Computed values

SevenNet-l3i5 (machine-learned potential) gives Au(Y)^{×} in CsCl-type YAu (32-atom cell, Au-rich) a defect formation enthalpy ΔHf of -1.1 eV. r2SCAN gives V(Ge)^{×} (site 1 of 2) in Si3Ge2Sn (P3m1) (24-atom cell, from the pure elements) (remark: doubtful: it includes the strain energy of another functional's geometry) a defect formation enthalpy ΔHf of 2.8 eV. LDA gives V(La)^{×} in LaPdGa3 intermetallic (I-4m2) (25-atom cell, from the pure elements) a defect formation enthalpy ΔHf of 4.4 eV. SevenNet-l3i5+D3(BJ) (machine-learned potential) predicts that V(Zn)^{×} (site 1 of 4) in Mg3Zn4S6Se (P1) (28-atom cell, from the pure elements) has a defect formation enthalpy ΔHf of 4.1 eV. PET-OMat-S (machine-learned potential) predicts that a neutral Cl vacancy (site 2 of 2) in CsRbNi2Cl6 (P-6m2) (30-atom cell, from the pure elements) has a defect formation enthalpy ΔHf of 2.0 eV. PBEsol predicts that V(Ge)^{×} (next to 1 Ge and 3 Si) in ordered Si0.5Ge0.5 (P1) (36-atom cell, Ge-rich) (remark: doubtful) has a defect formation enthalpy ΔHf of 2.9 eV. r2SCAN predicts that V(Ti)^{×} in ordered Zr0.75Ti0.25N (Pm-3m) (32-atom cell, from the pure elements) has a defect formation enthalpy ΔHf of 1.9 eV. PBEsol gives V(Ge)^{×} in rutile GeO2 (P4_2/mnm) (24-atom cell, O-rich) (remark: doubtful: it includes the strain energy of another functional's geometry) a defect formation enthalpy ΔHf of 6.3 eV. PET-MAD-S 1.6 (machine-learned potential) gives V(C)^{×} (site 2 of 5) in PbSi4C5 (R3m) (30-atom cell, from the pure elements) a defect formation enthalpy ΔHf of 2.5 eV. PET-OMat-S+D3(BJ) (machine-learned potential) gives Se(S)^{×} in HfSSe (P2_1/m) (24-atom cell, from the pure elements) a defect formation enthalpy ΔHf of 0.6 eV. PET-MAD-S 1.6 (machine-learned potential) predicts that a neutral O vacancy (site 11 of 11) in Ta2O5 (Cm) (42-atom cell, Ta-rich) has a defect formation enthalpy ΔHf of 0.8 eV. LDA predicts that V(Bi)^{×} (site 2 of 4) in bismuth selenide (Bi2Se) (P-3m1) (36-atom cell, Se-rich) has a defect formation enthalpy ΔHf of 1.7 eV. PBE gives V(S)^{×} (site 5 of 7) in NbW3S7Se (P3m1) (36-atom cell, from the pure elements) (remark: doubtful: it includes the strain energy of another functional's geometry) a defect formation enthalpy ΔHf of 3.1 eV. PET-OMat-S (machine-learned potential) predicts that V(Ge)^{×} (5-fold site) in a sheet of ordered GeS0.5Se0.5 (36-atom cell, from the pure elements) (remark: doubtful: it relaxed to a cell whose proportions differ from the given one's by over 8%) has a defect formation enthalpy ΔHf of 1.0 eV. r2SCAN predicts that V(P)^{×} in zinc-blende AlP (F-43m) (54-atom cell, P-rich) has a defect formation enthalpy ΔHf of 4.7 eV. WC predicts that V(O)^{×} (site 2 of 4) in cadmium indium aluminum oxide (CdInAlO4) (R3m) (28-atom cell, from the pure elements) (remark: doubtful: it includes the strain energy of another functional's geometry) has a defect formation enthalpy ΔHf of 4.1 eV. PBEsol gives Li(i)^{×} in rock-salt ScN (32-atom cell, N-rich) a defect formation enthalpy ΔHf of 2.4 eV. PET-MAD-S 1.6 (machine-learned potential) predicts that V(Th)^{×} in ThRhAl intermetallic (P31m) (27-atom cell, from the pure elements) has a defect formation enthalpy ΔHf of 3.8 eV. PBE gives V(W)^{×} (next to 4 Mo, 4 Nb and 6 W) in Nb2W3Mo2 intermetallic (R3m) (28-atom cell, from the pure elements) (remark: doubtful: it includes the strain energy of another functional's geometry) a defect formation enthalpy ΔHf of 3.2 eV. PBEsol predicts that V(In)^{×} (12-fold site) in AuIn4 intermetallic (I4/mmm) (25-atom cell, In-rich) (remark: doubtful) has a defect formation enthalpy ΔHf of 0.3 eV. PBE predicts that V(C)^{×} in antiperovskite Ti3TlC (35-atom cell, from the pure elements) (remark: doubtful: it includes the strain energy of another functional's geometry) has a defect formation enthalpy ΔHf of 2.6 eV. WC gives V(O)^{×} in tetragonal HfO2 (under +3% of biaxial strain in the (001) plane, 24-atom cell, O-rich) (remark: doubtful: it includes the strain energy of another functional's geometry) a defect formation enthalpy ΔHf of 6.7 eV. SevenNet-0+D3(BJ) (machine-learned potential) gives Al(Y)^{×} in yttrium aluminum oxide (YAlO3) (Imma) (40-atom cell, from the pure elements) a defect formation enthalpy ΔHf of 3.7 eV. PBE predicts that Hf(W)^{×} in hafnium tungsten oxide (HfWO5) (Pmma) (28-atom cell, from the pure elements) (remark: doubtful: it includes the strain energy of another functional's geometry) has a defect formation enthalpy ΔHf of 0.3 eV.